DFT results

Crystal; Symmetry; Case; Method; Remark; Electron effective mass [m_0]
ordered Zn0.5Hg0.5S; P3m1, no. 156; -; GLLB-SC; -; 0.12
Ge4SSeTe2; Pm, no. 6; -; GLLB-SC; doubtful; 0.36
C4GeSiSn2; P3m1, no. 156; superlattice, 3/3 stacking; DFT (PBE); -; 0.39
As2I2SSe; Pmn21, no. 31; -; optB88-vdW; -; 0.22